Computed values

Formula; Space group; Case; Functional; Remark; Result
NiAl5(11-20) surface; P-3m1, no. 164; 8.4 Å thick layer; mBEEF; -; density of states within about 0.2 eV of the Fermi energy 0.410 states/eV per atom
CaPd2PAs(1 0 0) surface; I4mm, no. 107; 4.2 Å thick layer; DFT (r2SCAN); -; density of states within about 0.2 eV of the Fermi energy 0.314 states/eV per atom
PdAg4Sn; -; film, in (100) orientation,, thickness: approx. 9 Å, indexing: ordered cell, substitution: Cu for outermost Ag; DFT-PBEsol; -; density of states within about 0.2 eV of the Fermi energy 0.425 states/eV per atom
Ti3CN2(0 1 0) surface; Cmcm, no. 63; 12.7 Å thick layer; DFT-PBEsol; -; density of states within about 0.2 eV of the Fermi energy 0.357 states/eV per atom
MgRuGa(1 1 0) surface; I4mm, no. 107; 9.0 Å thick layer; DFT (LDA); -; density of states within about 0.2 eV of the Fermi energy 0.728 states/eV per atom
Hf2PdCu(1 1 0) surface; P4/mmm, no. 123; 4.6 Å thick layer; hybrid DFT (HSE06); -; density of states within about 0.2 eV of the Fermi energy 1.070 states/eV per atom
SrNiCu2(11-20) surface; R-3m, no. 166; 6.2 Å thick layer; DFT (r2SCAN); -; density of states within about 0.2 eV of the Fermi energy 0.630 states/eV per atom
La3Bi2Te(11-20) surface; P-3m1, no. 164; 6.9 Å thick layer; DFT (r2SCAN); -; density of states within about 0.2 eV of the Fermi energy 0.487 states/eV per atom
Pt3Si; Pnma; (100) surface, 8.3 Å film; r2SCAN+rVV10; -; density of states within about 0.2 eV of the Fermi energy 0.514 states/eV per atom
Sc3SeS2; Immm, no. 71; -; hybrid DFT (HSE06); -; density of states within about 0.2 eV of the Fermi energy 0.435 states/eV per atom
CoPd3Ni3(11-20) surface; R3m, no. 160; 3.9 Å thick layer; DFT-PBEsol; -; "density of states within about 0.2 eV of the Fermi energy 1.597 states/eV per atom; spin polarization ratio near the Fermi energy -68.61 %; largest local spin magnetic moment μ_spin 1.999 μB"
RuRh3(1 0 0) surface; I4/mmm, no. 139; 5.7 Å thick layer; DFT (r2SCAN); doubtful; density of states within about 0.2 eV of the Fermi energy 1.444 states/eV per atom